compound & symmetry & case & functional & result \\
\hline
tetragonal IrPdTi$_2$La & I4mm, #107 & - & vdW-DF-cx & electronic DOS in a window of about ±0.2 eV centered on the Fermi energy 0.778 states/eV per atom \\
tetragonal Al$_3$Fe$_2$Mn & P4/mmm, #123 & at a pressure of 4 GPa & PBEsol+SOC & electronic DOS in a window of about ±0.2 eV centered on the Fermi energy 0.950 states/eV per atom; largest local magnetic moment (spin contribution) 2.077 μ_B; largest magnitude of the atomic orbital moment μ$_L$ 0.042 μ_B \\